Compound & Symmetry & Theory & Result \\
\hline
NpNiB₄ & Pbam & r²SCAN & mass per unit volume 9.68 g/cc; atomization energy per atom 6.13 eV/atom; electronic DOS g(E$_{F}$) 0.36 per eV per atom \\
Na$_{3}$LaBi$_{2}$ & P$\bar{3}$m1 & r²SCAN & net magnetic moment μ 0.00 μB/atom \\